HSE06 ΔSCF on r2SCAN geometries gives the Ga vacancy in IGZO (InGaZnO4) (space group #10) (Ga and Zn ordered in rows, charge -3, atom: Ga with 5 O at 1.86 to 2.02 Å, 3.0 Å from the defect) (remark: such values missed their lab check, which had only other elements) a Ga 2p binding energy shift with respect to the pristine bulk of -1.46 eV.

GGA-PBEsol gives the band of the O-H stretch of weakly hydrogen-bonded OH bonded to Si (one mode per cell) at the reacting site before the step O-HfCl3* + H2S → O-HfCl2(SH)* + HCl (earlier: HfCl4 binds at O-H and loses Cl as HCl) on (101) surface of α-cristobalite SiO2 with 4.9 Q³ silanols/nm² (lateral cell size 1.6 nm²) (remark: not checked against measurements) an absolute IR intensity A per cell (E-field perpendicular to the surface) of 140 km/mol.